Q: What does ωB97M-V//r²SCAN+rVV10 give for the reaction AlCl3(py)* + pyridine(g) → AlCl3(py)2* (py = pyridine) at a top Al atom (originally bonded to 3 O) on α-Al<sub>2</sub>O<sub>3</sub> (0001), clean surface (1.37 nm² slab cell) (remark: not checked against measurements; a state may be metastable; crowded by its periodic images)?
A: The reaction energy of the ligand's uptake is -0.80 eV.